First-principles data

Crystal & Symmetry & Case & Theory & Computed bandgap [eV] & measured \\
\hline
C6HBr2N3O6 & C2 & at 1.5 GPa & HSE06+D3 & 3.48 & - \\
Ta3TiSi2C6 & P3m1 & - & DFT-LDA & 0.00 & - \\
SnSe & Pm-3m & cell parameters taken from PbSe & HSE06 hybrid DFT & 0.00 & unstrained SnSe (orthorhombic distorted rock salt): band gap = 0.9 eV (300 K, indirect) \\
Sn2PbBa3O9 & P-3m1 & - & HSE06 hybrid DFT & 1.46 & - \\
TlNi5P & P4/mmm & - & DFT-LDA & 0.00 & - \\
RbLiZrF6 & P312 & - & HSE06 hybrid DFT & 9.42 & - \\
ordered GaTe0.25S0.75 & Pm & shear strain of +3.38% between the [100] and [010] directions & HSE06+D3 & 2.00 & - \\
TaZrHfSe6 & Cm & - & HISS & 0.00 & - \\
SnZnRb2Te4 & I-42m & - & sX-LDA & 1.26 & - \\
SnInNi3S2 & R-3m & -0.75% (0001) biaxial strain & HSE06 hybrid DFT & 0.00 & - \\
Ru2PtNiBa2Ge4 & P-4m2 & +0.75% (001) biaxial strain & r2SCAN meta-GGA & 0.00 & - \\
KCs2AsF6 & Fm-3m & - & DFT (PBEsol) & 4.58 & - \\
ordered Sr0.8Ca0.2Te & R-3m & cell parameters taken from Ba4CaTe5 & HSE06 hybrid DFT & 2.72 & - \\
HgTlBr3 & Pm-3m & - & optB88-vdW & 0.00 & - \\
AlIrVLi & F-43m & cell parameters taken from LiTaIrAl & HISS & 1.14 & - \\
C20H8S2 & P21/c & - & RS-DDH & 3.39 & - \\
ordered Sr0.5Ca0.5MgZnGe2 & C222 & -1% axial strain in the [001] direction & r2SCAN meta-GGA & 0.00 & - \\
Al5B2P5As2 & Imm2 & - & r2SCAN meta-GGA & 0.83 & - \\
BaAg2TlSe4 & I-42m & - & DFT (PBEsol) & 0.00 & - \\
Hg6S2SeTe3 & C2/m & cell parameters taken from Pb6S2SeTe3 & HSE06 hybrid DFT & 0.00 & - \\
Fe5B2Ga & I4/mcm & cell parameters taken from Fe5B2Si & r2SCAN meta-GGA & 0.00 & - \\
ZrSr2O2Se2 & I4/mmm & - & TASK & 2.85 & - \\
MnSc3Mg2S8 & R-3m & 3 GPa & HSE12 & 0.00 & - \\
C14H12F12I2N2 & P-1 & 6 GPa & HSE06+D3(BJ) & 5.07 & - \\